Computed values

When tetragonal GaV<sub>2</sub>O<sub>4</sub> (space group No. 141) is calculated with r2SCAN+U, the average QTAIM atomic volume of Ga is 8.8 Å³, the average QTAIM atomic volume of V is 8.4 Å³ and the average QTAIM atomic volume of O is 12.0 Å³.